SiH3OH adsorbed on Mo(110) by optB88-vdW//rev-vdW-DF2 (remark: the same calculation in rev-vdW-DF2 missed its lab check; some starts fell apart, so it may be short-lived) => adsorption energy (negative if bound) -2.40 eV, formation energy (against H2O(g), SiH4(g) and H2(g)) -3.08 eV
H2O adsorbed on hydroxylated α-Al2O3(0001), with 5.1 terminal OH and 5.1 bridging OH per nm², coverage 0.73 per nm², intact by r²SCAN+rVV10 (remark: not checked against measurements) => adsorption energy (negative if bound) -1.04 eV
COS adsorbed on hydroxylated m-HfO2(-111), 2.3 terminal + 2.3 bridging OH nm⁻², undissociated, 0.76 molecules/nm² by RPBE-D3//r²SCAN+rVV10 (remark: not checked against measurements; at best metastable, as a reacted form is lower in r2SCAN+rVV10) => adsorption energy (negative if bound) -0.09 eV
PhSH adsorbed on β-Si3N4(0001) with 6.0 F and 6.0 NH per nm², coverage 0.67 per nm², intact by rev-vdW-DF2//r²SCAN+rVV10 (remark: not checked against measurements) => adsorption energy (negative if bound) -0.48 eV
HI on α-quartz SiO2(0001) with 9.7 geminal silanols per nm², undissociated, 0.70 molecules/nm² by RPBE-D3//r²SCAN+rVV10 (remark: the same calculation in r2SCAN+rVV10 missed its lab check) => adsorption energy (negative if bound) -0.21 eV
NbH3Cp2 adsorbed on Si-terminated NbSi2(10-12) by r²SCAN+rVV10//rev-vdW-DF2 (remark: the same calculation in rev-vdW-DF2 missed its lab check) => adsorption energy (negative if bound) -1.64 eV, formation energy (against Nb(s), CH4(g) and H2(g)) 10.39 eV
AlMeCl2 adsorbed on bare Cu(111), coverage 1.14 per nm², intact by r²SCAN+rVV10 (remark: this method missed its lab check; counts from the monomer, though the vapour can be largely dimers) => adsorption energy (negative if bound) -1.54 eV
SiMe3(NHSiMe3) adsorbed on bare amorphous InGaZnO4, coverage 0.86 per nm², intact by rev-vdW-DF2//r²SCAN+rVV10 (remark: not checked against measurements; one small patch, and a learned potential made the glass; a bond of the surface opens) => adsorption energy (negative if bound) -1.89 eV